AsF4 [P1], at 4.5 GPa by rVV10 → longest distance from As to its first shell of neighbours 2.074 Å, change in volume -16.34 %
Al3As5B2 [Imm2], +3% biaxial strain in the (100) plane by hybrid DFT (HSE06) → longest distance from As to its first shell of neighbours 2.508 Å, strain normal to the (100) plane -1.190 %
InGa3NAs3 [Pm], +3% biaxial strain in the (010) plane by DFT (r2SCAN) → longest distance from As to its first shell of neighbours 2.731 Å, strain normal to the (010) plane -1.619 %
InAl2As3 [Imm2] by DFT (r2SCAN) → longest distance from As to its first shell of neighbours 2.645 Å
AlAsInSb [Pmm2], -1.2% uniaxial strain along [010] by DFT (r2SCAN) → longest distance from As to its first shell of neighbours 2.651 Å, mean transverse strain 0.321 %
Na2AsPS4 [P1] by DFT (r2SCAN) → longest distance from As to its first shell of neighbours 2.356 Å
As3CuPb2 [Cc], -1.5% biaxial strain in the (010) plane by DFT (r2SCAN) → longest distance from As to its first shell of neighbours 2.368 Å, strain normal to the (010) plane 1.282 %
InGa2AlAs4 [Pmm2] by hybrid DFT (HSE06) → longest distance from As to its first shell of neighbours 2.610 Å
monoclinic As2Se3 [P21/c], -2% uniaxial strain along [001] by r2SCAN+D3(BJ) → longest distance from As to its first shell of neighbours 2.439 Å, mean transverse strain 0.864 %
InAl2GaAs2Sb2 [Pm], +1.5% biaxial strain in the (010) plane by DFT (r2SCAN) → longest distance from As to its first shell of neighbours 2.639 Å, strain normal to the (010) plane -0.873 %
Al3AsSb2 [Imm2], at 1.5 GPa by DFT (r2SCAN) → longest distance from As to its first shell of neighbours 2.495 Å, change in volume -2.293 %
Sr4Au4As3P [Imm2], -1% biaxial strain in the (001) plane by hybrid DFT (HSE06) → longest distance from As to its first shell of neighbours 2.509 Å, strain normal to the (001) plane 0.589 %